crystal, space group, system, functional, result, lab value
ZnMgSe2, P-4m2, -, PBE, a 4.138 angstrom; c-axis lattice parameter 5.885 angstrom, -
YSe, Immm, -, PBEsol, a 4.018 angstrom; lattice parameter b 4.032 angstrom; c-axis lattice parameter 5.686 angstrom; mass per unit volume 6.053 g cm⁻³; average nearest-neighbor distance 2.843 angstrom; mean interatomic distance between selenium and its 6 nearest neighbouring atoms 2.845 angstrom, -
SnSiGe2, P3m1, "Bi-for-Sn substitution (BiSn) (site 3 of 3), sublattice concentration 1/9", PBEsol, a 4.150 angstrom; c-axis lattice parameter 20.26 angstrom; mean dopant–neighbour distance over the 4 closest atoms 2.713 angstrom; per-atom volume change ΔV/V_0 1.294 %, -
CaZn3Se4, Amm2, -, PBE, a 4.187 angstrom; lattice parameter b 10.10 angstrom; c-axis lattice parameter 10.47 angstrom; mass per unit volume 4.140 g cm⁻³; average nearest-neighbor distance 2.516 angstrom; minimum nearest-neighbour distance 2.452 angstrom, -
YLuCl6, -, "Te substituting for Cl in a sheet, 1 in 24", PBEsol, a 6.780 angstrom; vertical height h between the lowest and highest atoms 3.539 angstrom; mean dopant–neighbour distance over the 2 closest atoms 3.031 angstrom; change in the in-plane area per atom 0.361 %, -
SnCuO2, P4mm, -, PBE+D3(BJ), a 3.858 angstrom; c-axis lattice parameter 4.066 angstrom; mass per unit volume 5.877 g cm⁻³; average nearest-neighbor distance 2.035 angstrom; average spacing between adjacent layers 4.066 angstrom, -
Cs2YAgCl6, Fm-3m, -, PBEsol, a 10.57 angstrom, a = 10.698 Å (cubic elpasolite (K2NaAlF6 type))
VFeSi2, P2_1, -, PBEsol, a 4.554 angstrom; lattice parameter b 4.545 angstrom; c-axis lattice parameter 4.569 angstrom; mass per unit volume 5.724 g cm⁻³; average nearest-neighbor distance 2.303 angstrom; β (conventional cell) 91.61 degrees, -
ZnBa2Ge2O7, P-42_1m, "Al-for-Ge substitution (AlGe), sublattice concentration 1/4", r2SCAN, a 8.394 angstrom; c-axis lattice parameter 5.519 angstrom; mean dopant–neighbour distance over the 4 closest atoms 1.757 angstrom; per-atom volume change ΔV/V_0 -0.451 %, -
HfTi3N4, Cmmm, -, r2SCAN, a 6.102 angstrom; lattice parameter b 8.631 angstrom; c-axis lattice parameter 3.059 angstrom, -
MnFe2Ni2, I4mm, "Co substituting for Fe (next to 8 Fe and 4 Mn), 10% Co", PBE, a 2.479 angstrom; c-axis lattice parameter 17.61 angstrom; mean dopant–neighbour distance over the 12 closest atoms 2.464 angstrom; per-atom volume change ΔV/V_0 0.028 %, -
WTiN2, P-6m2, "Mn-for-W substitution (MnW), sublattice concentration 1/9", PBEsol, a 2.838 angstrom; c-axis lattice parameter 5.533 angstrom; mean dopant–neighbour distance over the 6 closest atoms 2.174 angstrom; per-atom volume change ΔV/V_0 -0.901 %, -